Formula  Space group  Case  Functional  Remark  Result
hydrogen-passivated (2×1) reconstruction of the silicon (001) surface, outside the reaction site  -  reaction Si2H6(g) → SiH3* + SiH3* (dissociative adsorption; SiH3 goes to the Si atom and SiH3 to the Ga atom) at the two atoms of one dimer (bare Si and bare Ga), 2.36 nm² cell  transition-state theory on HSE06-D3(BJ)//r²SCAN+rVV10 with a CCSD(T) cluster correction  r2SCAN+rVV10 missed its lab check on barriers  log10 of the rate of crossing the barrier in s⁻¹ (from the gas at 1 Torr, per free site, 400 °C) 0.3; log10 of the rate of crossing the barrier in s⁻¹ (from the gas at 1 Torr, per free site, 600 °C) 0.8; log10 of the rate of crossing the barrier in s⁻¹ (from the gas at 1 Torr, per free site, 800 °C) 1.2; log10 of the rate of crossing the barrier in s⁻¹ (from the gas at 1 Torr, per free site, 1000 °C) 1.5; log10 of the rate constant of crossing the barrier in s⁻¹ (from the adsorbed state, 400 °C) 7.2; log10 of the rate constant of crossing the barrier in s⁻¹ (from the adsorbed state, 600 °C) 8.4
Si-terminated fluorite NiSi2(111) under a thin melt-quenched SiC layer  -  layer of 44 atoms per nm², mean of 2 samples, cut with its top layer 0.78 Å above the next (Ni) layer, 151 Å² surface cell  LAK + Boltzmann transport  the same calculation in r2SCAN missed its lab check on pure metals; a learned potential made the layer  diffuseness 1 - p of electron scattering (share of drift momentum lost, 0 if specular) 0.780; added resistivity times thickness per surface of a thick film 24.43 μΩ cm nm
unsupported (001) nanosheet comprising 6 cationic layers of orthorhombic Pca21-HfO2  -  polar axis c, with 3 H2O taken up on each face per 26 Å² cell, faces named by its polarization as cut  LDA on r²SCAN+rVV10 geometries  not checked against measurements; the film left that phase as it relaxed, and what it became depends on the search; some molecules are loosely bound and turn easily; sensitive to the arrangement of H  vacuum level at the polarization's positive face minus that at its negative face -1.31 eV
amorphous Si3N4 with surface densities of 4.3 NH2 and 4.3 NH per nm²  -  reaction [C2H3O2]* + HfCp(OMe)3 → OMe* + [C2H3O2]Hf(C5H5)(OMe)2 (HfCp(OMe)3 = (cyclopentadienyl)trimethoxohafnium) at a full inhibitor layer of acetic acid (bound by AcOH + NH2* → C2H3O2* + NH3; 4.3 per nm²), 1.16 nm² cell  ωB97M-V//r²SCAN+rVV10  not checked against measurements; a higher saddle may lie on the way; from a constrained structure, not a true saddle; its edge-sharing tetrahedra may be unusually reactive; one patch of a glass that a learned potential made; the slab has a lower form  transition-state energy (relative to the separated reactants) 0.33 eV; activation barrier (from the adsorbed state) 1.30 eV
titanium disilicide  Fddd  C54 structure, axes b < a < c, in biaxial tension in (001), equal strains in the plane, free along its normal  r2SCAN  -  strain normal to the plane (at 0.8% biaxial strain) -0.2 %; strain normal to the plane (at 2% biaxial strain) -0.4 %; strain normal to the plane (at 4% biaxial strain) -0.9 %; strain normal to the plane (at 6% biaxial strain) -1.5 %; strain normal to the plane (at 8% biaxial strain) -2.1 %; strain normal to the plane (at 10% biaxial strain) -2.6 %
O interstitial in amorphous In-Ga-O (In:Ga = 2:1)  -  charge -2, as an oxide ion, with O bonded to Ga at 1.93 Å, In at 2.21 Å, In at 2.22 Å, In at 2.52 Å  r2SCAN  a learned potential made the glass  highest harmonic wavenumber of the defect's atoms, with the host held 546 cm-1; Bader charge of that O -1.32 e
Pbcn Hf0.5Zr0.5O2 (101) slab in vacuum (3 cation layers)  -  indexed on a 4.9 × 5.7 × 5.2 Å cell, Hf and Zr in alternate planes, bare  r²SCAN+rVV10  not checked against measurements; the film left that phase as it relaxed, and what it became depends on the search  mean bond length of O bound to 2 cations (at the face with the lower vacuum level) 1.98 Å; mean Bader charge of O bound to 2 cations (at the face with the lower vacuum level) -1.26 e
an interstitial N2 molecule in amorphous Ga-Zn oxide (Ga:Zn = 5:1)  -  at a site beside a void where it rests at charge 0 as an N2 molecule, with N bonded to no metal, and N bonded to no metal, Fermi level at the conduction band minimum, against N2 gas  HSE06 (relaxed in HSE06)  a learned potential made the glass; not checked against measurements; without dispersion; one site in one model  formation energy (charge 0) 1.11 eV
In2O3 (amorphous)  -  reaction In-O + H2O → In-OH + H-O of one molecule with one In-O bond, at one 2.07 Å bond picked for a low transition state and for a low product, with the attacked In bonded to 5 O, and the leaving O to 3 In at angles of 90° and 143° to the bond  r²SCAN+rVV10  barely checked against measurements; a learned potential made the glass; other bonds change too; probably about 0.2 eV too low, to judge by coupled cluster on molecules; the search is unsure in glasses with a metal; includes the molecule's move from another atom, where it may react more easily; the attacked bond doesn't fully break; a higher saddle may lie on the way  activation barrier (from the molecule's lowest state beside the bond) 0.11 eV
α-alumina  -  Ge incorporated on the Al sublattice (Ge_{Al}), charge -2, spin 1/2, about C3 symmetry, nucleus: Al with 6 O at 1.84 to 2.00 Å, 4.52 Å from the atom with the most spin, mean of 3 alike  HSE06  this charge is never the stable one  quadrupole coupling eQVzz/h of ²⁷Al 2.46 MHz; field-gradient asymmetry η 0.24; net spin on the atom (in its Voronoi cell) 0.002 electrons; net s spin on the atom (in its PAW sphere) 0.001 electrons; net p spin on the atom (in its PAW sphere) 0.001 electrons
amorphous Si4O5N2  -  reaction Si-O + HF → Si-F + H-O of one molecule with one Si-O bond, at one 1.65 Å bond picked for a low product, with the attacked Si bonded to 2 O and 2 N, and the leaving O to 2 Si at an angle of 91° to the bond  r²SCAN+rVV10  a learned potential made the glass; the attacked bond doesn't fully break  calculated gap of the cell at Γ (at the transition state) 4.26 eV; calculated gap of the cell at Γ (in the product) 4.26 eV
unsaturated bond on a Si atom bonded to three C atoms, close to the interface of SiO2 on 4H-SiC(1-100)  -  0.4 Å into the 4H-SiC from interface 2  HISS  one site in one model; a nearby site is lower; a lower state of another sort isn't counted; the same calculation in HSE06 failed its lab check  transition level above valence band of 4H-SiC (+1/0) 2.75 eV; transition level above valence band of 4H-SiC (0/-1) 3.38 eV
In-Ga-Zn oxide (amorphous, 3:2:1 metal atomic ratio)  -  Zn atom (bonded to 5 O at 1.93 to 2.12 Å), defect-free, quenched sample 2  r2SCAN  such values missed their lab check; a learned potential made the glass  quadrupole coupling C_Q of ⁶⁷Zn 24.8 MHz; field-gradient asymmetry η 0.37
O atom adsorbed on the clean Ir(111) surface  -  coverage 0.98 per nm²  RPBE  the same calculation in r2SCAN+rVV10 missed its lab check  adsorption energy (negative if bound) -4.37 eV; adsorption energy (against half a free O2 molecule) -1.47 eV
In-Ga-Zn oxide (amorphous, 2:2:1 metal atomic ratio)  -  O atom (bonded to 3 In at 2.08 to 2.13 Å), defect-free, quenched sample 1  r²SCAN with semicore states  such values missed their lab check; a learned potential made the glass  quadrupole coupling C_Q of ¹⁷O 5.21 MHz
(20-25)/(20-25) symmetric tilt interface with common [1-210] axis between two grains of hcp Ru  -  -  r2SCAN  -  radius of the largest interstitial hole, to the nearest nucleus 2.08 Å
CCHCHCCCO* → CCHCHCC* + CO* on Rh(211)  -  -  optB88-vdW//rev-vdW-DF2  the same calculation in rev-vdW-DF2 missed its lab check  activation barrier from the adsorbed reactant 0.24 eV
interstitial O in amorphous InGaZnO4 (cooled at 3 K/ps)  -  at a site where it rests at charge 0 as a peroxide ion, with O bonded to Ga at 1.98 Å, In at 2.39 Å, In at 2.48 Å, and O bonded to Zn at 2.09 Å, Zn at 2.12 Å, Ga at 2.13 Å, Fermi level at the conduction band minimum, against ½O2  HISS  a learned potential made the glass; not checked against measurements, and a related check on crystals missed; a single hole may be bound too weakly; one site in one model  formation energy (charge -1) 0.25 eV
TiNBr3* dissociation to TiNBr2* + Br* on the TiN(100) surface exposing both N and Ti  -  -  rev-vdW-DF2  -  Ti-Br distance in the transition state (breaking bond) 3.92 Å; magnitude of the transition state's imaginary frequency (rigid slab) 21 cm-1; net Bader charge on the adsorbate in the transition state -1.29 e; zero-point correction to the forward barrier -0.01 eV
diamond cubic silicon  Fd-3m  substitutional Mg (Mg_{Si}), net spin 1 μB at charge -1 and 0 μB at charge -2  r2SCAN  this method missed its lab check  transition level above valence band (-1/-2) 0.59 eV; transition level below conduction band (-1/-2) 0.18 eV
gaseous InCl(OH2)  -  name: aquachloroindium  B2GP-PLYP-D3(BJ)//ωB97X-D3(BJ)  not checked against measurements  vertical ionization energy 9.18 eV; adiabatic ionization energy 8.62 eV; vertical electron affinity 0.06 eV; adiabatic electron affinity (the anion is in loosely held pieces) 0.46 eV; anion vertical detachment energy (the anion is in loosely held pieces) 0.89 eV
an isolated pair of neutral Ge and Os atoms  -  lowest electronic state found  scalar-relativistic r²SCAN  -  highest occupied orbital energy (0.8 Å apart) -4.90 eV; highest occupied orbital energy (0.9 Å apart) -4.90 eV; highest occupied orbital energy (1 Å apart) -4.90 eV; highest occupied orbital energy (1.1 Å apart) -4.86 eV; highest occupied orbital energy (1.2 Å apart) -4.71 eV; highest occupied orbital energy (1.3 Å apart) -4.58 eV
gas-phase ion-pair formation e⁻ + ZrCl4(thf) → ZrCl4⁻ + THF⁺ + e⁻  -  thf: tetrahydrofuran  PBE0-D3(BJ)//ωB97X-D3(BJ)  not checked against measurements  thermochemical threshold energy at 0 K 8.35 eV
V_O + NH complex near the a-HfO2/a-InGa3Zn2O8 interface  -  0.2 Å into the amorphous HfO2 from interface 1  HSE06  one site in one model; the passivant doesn't stay bonded at the defect  net spin moment (charge state +2) 0.00 μB